Simulation summary

atomic N adsorbed on α-cristobalite SiO2(101) with 4.9 OCH3 per nm², coverage 0.61 per nm² by ωB97M-V//r2SCAN+rVV10 (remark: not checked against measurements; at best metastable, as a reacted form is lower in r2SCAN+rVV10) => binding energy to the surface (negative if bound) -0.08 eV, adsorption energy E_ads, with ½ E(N2) as the adsorbate reference 4.93 eV
adsorbed CH3NCHC(CH2)OH on Ni–Si-terminated NiSi(010) (lattice constants ordered b < a < c) by optB88-vdW//rev-vdW-DF2 (remark: the same calculation in rev-vdW-DF2 missed its lab check) => ΔE_ads (negative for stable adsorption) -2.68 eV, E_f (vs. CH4(g), H2O(g), NH3(g), H2(g)) 3.06 eV
ZrCl4 adsorbed on the bare W2N(001) surface (tetragonal, β-Mo2N structure), adsorbed as the whole molecule, 0.68 per square nanometre by rev-vdW-DF2 (remark: the same calculation in r2SCAN+rVV10 missed its lab check; the surface is metastable, as it has a lower form) => binding energy to the surface (negative if bound) -4.44 eV
cyclo[CH2CH2CH2CH2CH2CH2CH2CH2] adsorbed on Al/Cu-terminated η2-CuAl(001) (axes b < c < a) by RPBE//rev-vdW-DF2 (remark: the same calculation in rev-vdW-DF2 missed its lab check) => ΔE_ads (negative for stable adsorption) 0.29 eV, ΔE_form (ref. CH4(g) and H2(g)) 7.09 eV
CuI adsorbed on Al-terminated θ-CuAl2(001) precovered with 15.7 Al per nm², 1.46 nm² cell by r2SCAN+rVV10//rev-vdW-DF2 (remark: the same calculation in rev-vdW-DF2 missed its lab check on clean surfaces; the surface itself rearranges; it may split as it lands) => ΔE_ads (negative for stable adsorption) -3.96 eV, adsorption energy relative to that on the clean surface (positive = destabilized) -0.45 eV
SiH4 adsorbed on Si-terminated MnP-type RhSi(011) (axes b < a < c) precovered with 8.8 Cl per nm², 1.58 nm² cell by optB88-vdW//rev-vdW-DF2 (remark: the same calculation in rev-vdW-DF2 missed its lab check on clean surfaces) => ΔE_ads (negative for stable adsorption) -0.27 eV
AlH3(N(CH3)3) adsorbed on Al/Ni-terminated NiAl(110) precovered with 0.6 iPr-amd per nm², 1.64 nm² cell, iPr-amd: N,N'-diisopropylacetamidinate by RPBE//rev-vdW-DF2 (remark: the same calculation in rev-vdW-DF2 missed its lab check on clean surfaces) => ΔE_ads (negative for stable adsorption) -0.95 eV
SiH(NMe2)3 adsorbed on fluorinated β-Ga2O3(010), with 2.9 terminal F and 8.7 bridging F per nm², adsorbed as the whole molecule, 0.73 per square nanometre by rev-vdW-DF2//r2SCAN+rVV10 (remark: not checked against measurements; the surface is metastable, as it has a lower form) => binding energy to the surface (negative if bound) -2.52 eV